Calculated properties

Crystal & Space group & System & observed & Functional & Remark & Result \\
\hline
NbW2Mo3 & Amm2 & (010) surface, 9.0 Å film & - & GGA-PBE & - & density of electronic states g(E) within roughly 0.2 eV on either side of the Fermi level 0.764 states/eV per atom \\
WS2 & P63/mmc & ultrathin sheet, 2 layers & - & PBE+D3(BJ) & - & cleavage energy 0.57 J/m2 \\
(100) GaSb surface & I-4m2 & 11.1 Å film & - & PET-MAD-S 1.6 (machine-learned potential) & - & E_surf 0.35 J/m2 \\
(001) HfZr2N3 surface & I4/mmm & 13.8 Å film & - & GGA-PBE & - & density of electronic states g(E) within roughly 0.2 eV on either side of the Fermi level 0.332 states/eV per atom \\
ScInGa2N4 & Pm & - & - & GGA-PBEsol & - & a-axis length 5.340 Å; b-axis length 3.335 Å; c-axis lattice parameter 5.842 Å \\
SiSn & P1 & Al incorporated on the Si sublattice (site 4 of 4), 1 in 16 & - & GGA-PBE & doubtful: it includes the strain energy of another functional's geometry & energy of substitution -0.10 eV \\
(10-10) TiSi surface & P63/mmc & 8.9 Å film & - & GGA-PBEsol & - & density of electronic states g(E) within roughly 0.2 eV on either side of the Fermi level 0.633 states/eV per atom \\
(110) WMoSi4 surface & C2/m & 11.9 Å film & - & MACE-MPA-0 (machine-learned potential) & - & E_surf 2.29 J/m2 \\
GaAlNAs & P3m1 & Zn incorporated on the Ga sublattice, 11.1% Zn & - & GGA-PBEsol & - & a-axis length 3.490 Å; c-axis lattice parameter 6.030 Å; mean shortest interatomic distance from the doping site 1.966 Å; ΔV/V (per-atom volumes) -0.990 % \\
Na4HgP2 & R-3m & C incorporated on the P sublattice, 1 in 8 & - & r²SCAN & - & energy of substitution 4.68 eV \\
GaAlTe2 & P3m1 & ultrathin sheet, 3 layers & - & PBE+D3(BJ) & - & cleavage energy 0.30 J/m2 \\
NaAg3F4 & Pm-3m & - & - & GGA-PBEsol & - & cell volume per atom 14.4 Å³ per atom \\
güggenite (MgCu2O3) & - & (100) surface plane, 4.1 Å film & - & PW91 & - & work function 4.96 eV \\
MnP & - & (001) surface slab, about 9 Å thick, with As for the outermost P & - & r²SCAN+rVV10 & doubtful: the cells may be in different spin or electronic states, so their differences needn't come from the stated change & magnetization M 0.99 Bohr magnetons per atom \\
K5Ca2Bi3 & I4/mmm & - & - & GGA-PBE & without LO-TO splitting & highest Γ-point phonon frequency 161 cm-1 \\
Sn2Ge2SeTe3 & Cm & - & - & PET-OMat-S (machine-learned potential) & - & E_f -0.22 eV per atom \\
WMoSe2Te2 & P-6m2 & neutral W vacancy, 24-atom cell, from the pure elements & - & LDA & doubtful: it includes the strain energy of another functional's geometry & formation energy 2.56 eV \\
CaZn3Cu2 & P6/mmm & - & - & revPBE & - & density of electronic states g(E) within roughly 0.4 eV on either side of the Fermi level 0.434 states/eV per atom \\
SnSi5C6 & P3m1 & - & - & r²SCAN+D3(BJ) & - & computed largest energy gap near the Fermi level 1.020 eV; computed energy separation between the highest filled and lowest empty states 1.020 eV \\
(11-20) TaPbSe2 surface & P-6m2 & 5.1 Å film & - & r²SCAN+rVV10 & - & work function 4.54 eV \\
HfTiS2Se2 & P-3m1 & - & - & PBE+D3(BJ) & - & E_f -1.33 eV per atom \\
Ge3N4 & I-43d & neutral Ge vacancy, 28-atom cell & - & GGA-PBEsol & - & mean outward displacement of first-shell atoms from the defect site 0.013 Å; largest displacement of a host atom 0.103 Å \\
C & Fd-3m & - & smallest direct gap 7.12 eV (diamond, onset of direct absorption, natural diamond, optical absorption) & HSE & - & computed min. direct gap 7.033 eV \\
Ti2CN & R-3m & neutral Ti vacancy, under +1.5% of biaxial strain in the (0001) plane ({111} on the underlying cubic axes), 28-atom cell & - & LDA & - & mean outward displacement of first-shell atoms from the defect site 0.083 Å; largest displacement of a host atom 0.103 Å \\
YScGa2O6 & R3 & - & - & GGA-PBEsol & - & electron band mass 0.39 m0 \\
LiAuI4 & P21/c & ultrathin sheet, 1 layer & - & HSE06@PBE & - & computed electronic band gap 1.53 eV \\
Pt4S4Se3Te & P1 & neutral Pt on the S site (site 2 of 4), 24-atom cell & - & rev-vdW-DF2 & - & mean outward displacement of first-shell atoms from the defect site -0.007 Å; largest displacement of a host atom 0.140 Å \\
NbS2 & P-3m1 & ultrathin sheet, 2 layers & - & PBE+D2 & - & work function 5.39 eV \\
MoN & P63/mmc & (10-10) surface, 12.3 Å film & - & GGA-PBEsol & - & ⟨dNN⟩ 2.116 Å; vertical distance between the film's topmost and bottommost nuclei 11.21 Å; minimum nearest-neighbour distance 2.081 Å \\
(100) HfTiO4 surface & I-4m2 & 5.8 Å film & - & GGA-PBE & doubtful: it includes the strain energy of another functional's geometry & E_surf 0.74 J/m2 \\
2H-PbI2 & P-3m1 & neutral I vacancy, under -3% of biaxial strain in the (0001) plane, 27-atom cell & - & PBE0@PBE & - & net μ_spin per cell 1 μB; largest local magnetic moment (spin contribution) 0.066 μB \\
Cd9TeSe8 & Cm & close pair & - & r²SCAN & - & minimum Te–Te separation 4.411 Å \\